Relaxed structures from a DFT study of these cases:
- tetrakis(dimethylamido)hafnium adsorbed on a full inhibitor layer of butanethiol (bound by BuSH → C4H9S* + ½ H2; 6.1 per nm²) on bare W(110)
- the reaction Hf(NMe2)4 → C8H23HfN4* + H* (by C-H scission; Hf(NMe2)4 = tetrakis(dimethylamido)hafnium) at a full inhibitor layer of butanethiol (bound by BuSH → C4H9S* + ½ H2; 6.1 per nm²) on bare W(110)
- the reaction [C4H9S]* + Hf(NMe2)4 → NMe2* + [C4H9S]Hf(NMe2)3 (Hf(NMe2)4 = tetrakis(dimethylamido)hafnium) at a full inhibitor layer of butanethiol (bound by BuSH → C4H9S* + ½ H2; 6.1 per nm²) on bare W(110)
- the reaction Hf(NMe2)4 → Hf(NMe2)3* + NMe2* (Hf(NMe2)4 = tetrakis(dimethylamido)hafnium) at a full inhibitor layer of butanethiol (bound by BuSH → C4H9S* + ½ H2; 6.1 per nm²) on bare W(110)
- tetrakis(dimethylamido)hafnium adsorbed on a full inhibitor layer of butanethiol (bound by BuSH → C4H9S* + ½ H2; 6.1 per nm²), less one molecule per cell, on bare W(110)
- the reaction Hf(NMe2)4 → C8H23HfN4* + H* (by C-H scission; Hf(NMe2)4 = tetrakis(dimethylamido)hafnium) at a full inhibitor layer of butanethiol (bound by BuSH → C4H9S* + ½ H2; 6.1 per nm²), less one molecule per cell, on bare W(110)
- the reaction [C4H9S]* + Hf(NMe2)4 → NMe2* + [C4H9S]Hf(NMe2)3 (Hf(NMe2)4 = tetrakis(dimethylamido)hafnium) at a full inhibitor layer of butanethiol (bound by BuSH → C4H9S* + ½ H2; 6.1 per nm²), less one molecule per cell, on bare W(110)
- the reaction Hf(NMe2)4 → Hf(NMe2)3* + NMe2* (Hf(NMe2)4 = tetrakis(dimethylamido)hafnium) at a full inhibitor layer of butanethiol (bound by BuSH → C4H9S* + ½ H2; 6.1 per nm²), less one molecule per cell, on bare W(110)

They can include metastable forms and reference structures, such as a clean host or a free molecule. Learned potentials proposed many of the starting structures, and made any amorphous part.

A slab (C40H96HfN4S8W84), relaxed in r2SCAN+rVV10 with the first 42 atoms held:
233
Lattice="12.9382 0 0 -5.9863 11.47 0 0 0 35" pbc="T T F"
W 3.862 0.273 6
W 11.586 0.819 6
W 6.373 1.365 6
W 1.159 1.912 6
W 8.883 2.458 6
W 3.669 3.004 6
W -1.545 3.55 6
W 6.179 4.096 6
W 0.965 4.643 6
W 8.69 5.189 6
W 3.476 5.735 6
W -1.738 6.281 6
W 5.986 6.827 6
W 0.772 7.374 6
W 8.497 7.92 6
W 3.283 8.466 6
W -1.931 9.012 6
W 5.793 9.558 6
W 0.579 10.104 6
W -4.635 10.651 6
W 3.09 11.197 6
W 0 0 8.235
W 7.724 0.546 8.235
W 2.51 1.092 8.235
W 10.235 1.639 8.235
W 5.021 2.185 8.235
W -0.193 2.731 8.235
W 7.531 3.277 8.235
W 2.317 3.823 8.235
W 10.042 4.37 8.235
W 4.828 4.916 8.235
W -0.386 5.462 8.235
W 7.338 6.008 8.235
W 2.124 6.554 8.235
W -3.09 7.101 8.235
W 4.635 7.647 8.235
W -0.579 8.193 8.235
W 7.145 8.739 8.235
W 1.931 9.285 8.235
W -3.283 9.832 8.235
W 4.441 10.378 8.235
W -0.772 10.924 8.235
W 3.862 0.27 10.459
W 11.584 0.827 10.476
W 6.375 1.358 10.459
W 1.16 1.898 10.484
W 8.88 2.473 10.456
W 3.666 3.002 10.471
W -1.533 3.564 10.489
W 6.167 4.097 10.459
W 0.951 4.629 10.47
W 8.693 5.184 10.461
W 3.464 5.737 10.48
W -1.743 6.284 10.479
W 5.982 6.829 10.47
W 0.767 7.357 10.491
W 8.486 7.919 10.461
W 3.276 8.465 10.459
W -1.923 9.002 10.459
W 5.801 9.57 10.483
W 0.584 10.098 10.473
W -4.624 10.652 10.462
W 3.09 11.2 10.47
W 7.73 0.563 12.614
W 2.525 1.087 12.628
W 4.833 4.911 12.627
W 7.312 6.004 12.642
W 2.139 6.573 12.633
W -0.575 8.182 12.635
W 7.152 8.736 12.623
W -3.277 9.81 12.641
W 4.439 10.357 12.617
W 10.239 1.639 12.651
W 5.028 2.172 12.65
W -0.172 2.731 12.667
W 7.527 3.264 12.664
W 2.34 3.814 12.669
W 10.018 4.364 12.665
W -3.101 7.09 12.652
W 4.625 7.649 12.7
W 1.932 9.283 12.7
W -0.767 10.905 12.651
W -0.371 5.436 12.795
W -5.967 11.459 12.765
H 2.901 7.831 13.819
S 11.166 0.277 14.461
S 4.003 3.489 14.487
S -1.539 6.928 14.532
S 6.359 7.301 14.499
S 0.802 10.746 14.51
S -4.16 11.099 14.53
S 8.911 3.408 14.669
S 0.304 3.975 14.722
H 6.508 1.354 15.678
H 11.152 3.143 15.652
H 7.983 5.412 15.693
H -1.495 9.021 15.746
H 3.661 0.597 15.764
H 8.219 8.047 15.826
H 4.542 9.114 15.822
H 3.086 10.055 15.763
H 5.641 4.627 15.858
H 4.067 5.458 15.877
H 6.915 9.247 15.86
C 7.058 0.448 15.953
C 2.59 0.55 15.981
H 8.123 0.693 15.975
H 2.179 1.562 15.958
C 4.563 4.489 15.976
C 8.73 4.686 16.013
C -1.068 8.04 15.973
H 0.023 8.114 15.953
C 7.142 8.183 15.964
C -0.89 3.577 16.095
H 9.694 5.195 16.081
C 4.841 11.202 16.214
C 4.021 9.94 16.318
H -1.147 4.541 16.542
H 10.327 0.589 16.673
H -0.079 1.675 16.657
H 5.828 11.092 16.674
C -0.281 2.645 17.125
H -2.683 7.348 17.207
H -3.305 10.267 17.218
H -0.486 11.108 17.186
C 0.593 11.294 17.246
H 4.671 2.78 17.266
H 8.888 3.004 17.332
H 3.119 3.599 17.289
H 7.31 3.745 17.333
C 4.202 3.772 17.261
C 8.382 3.977 17.312
H 6.864 6.535 17.305
C -1.591 7.447 17.265
C 6.629 7.603 17.266
H 5.538 7.666 17.29
C -3.708 11.287 17.271
H -1.199 6.43 17.386
H 3.452 7.459 17.411
H 1.964 8.381 17.355
H 1.058 10.311 17.371
H -4.795 11.176 17.373
H 0.689 3.032 17.463
C 3.723 9.583 17.769
C 2.921 8.295 17.875
H 10.729 2.201 17.972
H 3.174 10.406 18.243
C -1.208 2.468 18.327
H 4.66 9.488 18.328
H 3.901 0.693 18.386
H 6.354 1.635 18.397
H 5.7 4.769 18.444
H -1.605 9.28 18.396
H 6.994 9.38 18.422
C 2.823 0.535 18.503
C 6.894 0.684 18.467
H 7.958 0.948 18.455
C 4.629 4.547 18.506
H 9.864 4.935 18.53
H 4.124 5.52 18.514
H 8.296 8.218 18.486
C -1.218 8.261 18.498
C 7.203 8.306 18.492
H -0.128 8.363 18.549
H 2.381 1.536 18.555
C 8.784 4.754 18.56
H 8.318 5.743 18.552
H -1.318 3.433 18.836
H 12.262 0.432 18.855
H 2.725 8.036 18.916
C -0.726 1.421 19.32
H 1.062 6.532 19.464
H 0.272 1.659 19.694
H 0.842 4.1 19.694
H 4.847 2.832 19.821
C 4.334 3.798 19.8
C 8.421 4.019 19.844
H -2.833 7.595 19.79
C -1.739 7.625 19.78
C 6.638 7.76 19.799
H 5.551 7.873 19.828
H -2.944 10.278 19.808
H -0.49 11.188 19.824
C -3.438 11.253 19.8
C 0.57 11.452 19.777
H 8.957 3.068 19.912
H 3.264 3.602 19.913
H 7.351 3.796 19.882
H -1.384 6.593 19.87
H 6.856 6.695 19.911
H 1.142 10.524 19.874
H -4.508 11.077 19.933
H 11.542 1.346 20.18
H 2.545 6.061 20.316
C 1.519 6.42 20.455
H 6.784 0.61 20.642
H 2.905 0.346 20.667
C 0.502 4.307 20.703
H 4.66 4.367 20.675
H 8.67 4.609 20.729
H -1.407 8.168 20.668
H 7.054 8.282 20.664
H 1.559 7.411 20.916
H -0.061 3.562 21.249
N 0.75 5.498 21.274
H -2.269 5.54 22.126
H -0.078 9.615 22.064
H 10.495 3.792 22.264
H -2.428 8.975 22.673
H 1.252 8.73 22.833
C -2.353 4.716 22.853
C 0.221 9.078 22.976
Hf 0.12 6.1 23.194
N -0.666 7.969 23.275
H 9.643 4.865 23.4
H 2.256 4.193 23.474
C -2.017 8.419 23.53
N -1.201 4.686 23.735
H -2.674 7.57 23.728
H 0.244 9.808 23.798
H 3.645 5.202 23.889
H -1.269 2.617 24.141
C 2.644 4.891 24.224
N 1.755 6.028 24.385
H -2.059 9.087 24.402
C -1.227 3.583 24.664
H 3.238 7.369 25.074
H 2.765 4.335 25.164
H -0.331 3.596 25.288
H 10.836 3.633 25.327
C 2.25 6.976 25.357
H 1.564 7.821 25.452
H 2.357 6.518 26.351

A slab (C40H96HfN4S8W84, net moment 1 μB), relaxed in r2SCAN+rVV10 with the first 42 atoms held:
233
Lattice="12.9382 0 0 -5.9863 11.47 0 0 0 35" pbc="T T F"
W 3.862 0.273 6
W 11.586 0.819 6
W 6.373 1.365 6
W 1.159 1.912 6
W 8.883 2.458 6
W 3.669 3.004 6
W -1.545 3.55 6
W 6.179 4.096 6
W 0.965 4.643 6
W 8.69 5.189 6
W 3.476 5.735 6
W -1.738 6.281 6
W 5.986 6.827 6
W 0.772 7.374 6
W 8.497 7.92 6
W 3.283 8.466 6
W -1.931 9.012 6
W 5.793 9.558 6
W 0.579 10.104 6
W -4.635 10.651 6
W 3.09 11.197 6
W 0 0 8.235
W 7.724 0.546 8.235
W 2.51 1.092 8.235
W 10.235 1.639 8.235
W 5.021 2.185 8.235
W -0.193 2.731 8.235
W 7.531 3.277 8.235
W 2.317 3.823 8.235
W 10.042 4.37 8.235
W 4.828 4.916 8.235
W -0.386 5.462 8.235
W 7.338 6.008 8.235
W 2.124 6.554 8.235
W -3.09 7.101 8.235
W 4.635 7.647 8.235
W -0.579 8.193 8.235
W 7.145 8.739 8.235
W 1.931 9.285 8.235
W -3.283 9.832 8.235
W 4.441 10.378 8.235
W -0.772 10.924 8.235
W 3.862 0.27 10.458
W 11.584 0.827 10.476
W 6.375 1.358 10.458
W 1.16 1.898 10.484
W 8.88 2.474 10.455
W 3.666 3.002 10.472
W -1.533 3.564 10.488
W 6.167 4.097 10.458
W 0.952 4.629 10.47
W 8.693 5.184 10.461
W 3.464 5.736 10.481
W -1.744 6.285 10.479
W 5.982 6.829 10.47
W 0.767 7.357 10.491
W 8.486 7.919 10.46
W 3.276 8.464 10.458
W -1.923 9.002 10.459
W 5.801 9.571 10.484
W 0.584 10.098 10.472
W -4.624 10.652 10.462
W 3.091 11.2 10.47
W 7.73 0.563 12.613
W 2.526 1.087 12.628
W 4.833 4.911 12.628
W 7.312 6.003 12.642
W 2.139 6.573 12.633
W -0.575 8.182 12.636
W 7.153 8.736 12.623
W -3.277 9.81 12.641
W 4.439 10.356 12.618
W 10.24 1.639 12.652
W 5.028 2.172 12.651
W -0.173 2.73 12.665
W 7.527 3.264 12.664
W 2.339 3.814 12.672
W 10.018 4.364 12.664
W -3.1 7.089 12.652
W 4.626 7.649 12.699
W 1.932 9.283 12.701
W -0.767 10.905 12.65
W -0.371 5.437 12.794
W -5.967 11.459 12.767
H 2.898 7.835 13.817
S 11.167 0.275 14.462
S 4.005 3.489 14.488
S -1.537 6.927 14.531
S 6.362 7.302 14.498
S 0.805 10.742 14.507
S -4.157 11.103 14.528
S 8.913 3.403 14.667
S 0.308 3.975 14.716
H 6.53 1.35 15.677
H 11.163 3.13 15.65
H 7.991 5.407 15.693
H 3.662 0.589 15.77
H 8.22 8.041 15.829
H -1.487 9.012 15.754
H 4.55 9.108 15.825
H 3.092 10.045 15.762
H 5.643 4.623 15.862
H 4.067 5.452 15.886
H 6.917 9.242 15.865
C 7.07 0.438 15.952
C 2.591 0.542 15.986
H 8.137 0.672 15.976
H 2.182 1.555 15.968
C 4.564 4.483 15.98
C 8.738 4.68 16.013
C -1.061 8.029 15.977
H 0.029 8.101 15.955
C 7.143 8.177 15.967
C -0.882 3.573 16.093
H 9.702 5.187 16.078
C 4.843 11.197 16.215
C 4.026 9.933 16.319
H -1.147 4.538 16.533
H 10.327 0.583 16.674
H -0.053 1.682 16.664
H 5.831 11.091 16.674
C -0.268 2.652 17.128
H -2.676 7.339 17.213
H -3.309 10.252 17.212
H -0.484 11.111 17.181
C 0.596 11.288 17.244
H 4.677 2.769 17.264
H 8.895 2.999 17.334
H 3.124 3.587 17.294
H 7.319 3.743 17.337
C 4.207 3.761 17.264
C 8.391 3.973 17.313
H 6.866 6.526 17.305
C -1.584 7.436 17.269
C 6.628 7.594 17.266
H 5.537 7.654 17.288
H 1.963 8.382 17.344
C -3.711 11.272 17.271
H -1.192 6.419 17.39
H 3.445 7.452 17.413
H 1.053 10.301 17.371
H -4.798 11.161 17.37
H 0.695 3.053 17.472
C 3.724 9.575 17.769
C 2.916 8.291 17.872
H 10.738 2.203 17.962
H 3.179 10.4 18.244
C -1.201 2.468 18.325
H 4.66 9.475 18.33
H 3.898 0.665 18.395
H 6.369 1.632 18.392
H 5.707 4.761 18.44
H -1.585 9.273 18.393
H 6.983 9.371 18.424
C 2.819 0.51 18.508
C 6.901 0.676 18.465
H 7.968 0.933 18.455
C 4.637 4.533 18.509
H 9.877 4.934 18.523
H 4.127 5.503 18.525
H 8.332 5.744 18.546
H 8.292 8.218 18.486
C -1.206 8.252 18.501
C 7.199 8.299 18.493
H 2.381 1.512 18.566
C 8.796 4.754 18.558
H -0.116 8.342 18.555
H 12.268 0.428 18.841
H -1.311 3.428 18.841
H 2.709 8.034 18.911
C -0.725 1.413 19.312
H 1.043 6.431 19.431
H 0.269 1.651 19.696
H 0.862 4.028 19.747
H 4.87 2.813 19.814
C 4.355 3.778 19.802
C 8.436 4.026 19.845
H -2.829 7.592 19.787
C -1.735 7.623 19.783
C 6.64 7.748 19.8
H 5.551 7.852 19.832
H -2.972 10.235 19.79
C -3.448 11.219 19.798
H -0.493 11.192 19.818
C 0.569 11.449 19.774
H 8.973 3.075 19.918
H 3.286 3.583 19.925
H 7.366 3.802 19.886
H -1.376 6.595 19.888
H 6.866 6.685 19.912
H 1.133 10.516 19.874
H -4.52 11.061 19.935
H 11.537 1.333 20.168
H 2.537 6.082 20.321
C 1.49 6.392 20.433
H 6.785 0.606 20.638
H 2.91 0.293 20.67
H 4.689 4.345 20.675
H 8.686 4.62 20.726
H -1.411 8.174 20.669
H 7.053 8.272 20.664
C 0.539 4.248 20.758
H 1.476 7.409 20.836
H -0.003 3.507 21.33
N 0.757 5.484 21.297
H -2.26 5.463 22.086
H -0.047 9.602 22.058
H 10.49 3.726 22.318
H -2.411 8.931 22.657
H 1.283 8.709 22.817
C -2.359 4.681 22.855
C 0.255 9.062 22.968
Hf 0.133 6.076 23.197
N -0.634 7.958 23.272
H 9.631 4.864 23.38
H 2.315 4.179 23.482
C -1.984 8.407 23.527
N -1.22 4.693 23.755
H -2.633 7.56 23.76
H 0.287 9.794 23.789
H 3.674 5.216 23.934
C 2.675 4.876 24.247
H -1.33 2.655 24.289
N 1.755 5.987 24.409
H -2.024 9.104 24.376
C -1.281 3.652 24.751
H 3.198 7.352 25.137
H 2.797 4.311 25.183
H -0.397 3.689 25.389
H 10.77 3.757 25.392
C 2.214 6.935 25.399
H 1.509 7.763 25.493
H 2.316 6.467 26.389
